1. GeNiPd [No. 62]: the RPA on a reaction (on r2SCAN's orbitals) energy released on reaction with solid S (RPA) 0.58 eV per S atom